Simulation summary

With LDA, we obtain for InAl2N2P [P3m1] a density of states N(E) averaged over approximately E_F ± 0.4 eV of 0.074 states/eV per atom.
With r2SCAN, we obtain for NbTiN2 [P3m1] a density of states N(E) averaged over approximately E_F ± 0.4 eV of 0.619 states/eV per atom.
Calculations on Hf substituting for Zr in ZrN [P63/mmc] (12.5% Hf) with PBE yield a density of states N(E) averaged over approximately E_F ± 0.4 eV of 0.265 states/eV per atom.
With PBEsol, we obtain for HfZrTi3MoN6 [Cm] a density of states N(E) averaged over approximately E_F ± 0.4 eV of 0.411 states/eV per atom and an alloy formation enthalpy from the Cm parent compounds Hf2Ti3MoN6 and Zr2Ti3MoN6 of -0.573 meV/atom.
Calculations on a neutral Si-on-Ta antisite in Ta2Si [I4/mcm] (24-atom cell) with LAK yield a density of states N(E) averaged over approximately E_F ± 0.4 eV of 0.504 states/eV per atom.
Calculations on BaSrNb2O6 [I4/mmm] with PBE yield a density of states N(E) averaged over approximately E_F ± 0.4 eV of 0.232 states/eV per atom.
With PBE, we obtain for a Ge-on-Si substitution (GeSi) in Co2FeSi [Fm-3m] (25% Ge doping) (remark: doubtful) a density of states N(E) averaged over approximately E_F ± 0.4 eV of 0.661 states/eV per atom and a spin polarization near the Fermi level of -41.01 %.
Calculations on Zr2SSeTe2 [P3m1] with LDA yield a density of states N(E) averaged over approximately E_F ± 0.4 eV of 0.472 states/eV per atom.